Simulation summary

Calculations on Mg4AgAu2 (R-3m) with DFT-r2SCAN yield an absorptive part of the interband relative permittivity at 0.5 eV of 52, an absorptive part of the interband relative permittivity at 0.75 eV of 62, an absorptive part of the interband relative permittivity at 1 eV of 62, an absorptive part of the interband relative permittivity at 1.25 eV of 36, an absorptive part of the interband relative permittivity at 1.5 eV of 20 and an absorptive part of the interband relative permittivity at 2 eV of 9.6.